Computed values

According to HSE06, the (11-20) surface of Hf2CSi (space group P63/mmc) (8.1 Å film) (remark: doubtful: it includes the strain energy of another functional's geometry) has a surface energy of 2.35 J/m². According to PBEsol, the (110) facet of cubic HfCu$_2$In intermetallic (space group Fm$\bar{3}$m, #225) (6.7-Å-thick slab) has a surface energy of 1.67 J/m².